According to RPBE on rescaled r²SCAN geometries, a free-standing 0.87 nm diameter [010] nanowire of PdSi in Pnma (14 atoms per unit cell, composition Pd<sub>7</sub>Si<sub>7</sub>) has a density of states at the Fermi level of 0.509 states/(eV atom).
At the r²SCAN on PBEsol geometries level, randomly placed Ir atoms on Al sites in Al<sub>3</sub>Sc in Pm-3m (c = 2.9/100 per lattice site, or 4% relative to Al sites only) shows a density of states at the Fermi level of 0.33 states/(eV atom).
At the LDA on PBEsol geometries level, randomly placed Mg atoms on W sites in W in Im-3m (defect-to-lattice-site ratio 3.0:100) shows a density of states at the Fermi level of 0.43 states/(eV atom).